Computed values

Sb₄PO₄I [C2/m]
functional: DFT-PBEsol
formation energy from the elements: -0.8 eV atom⁻¹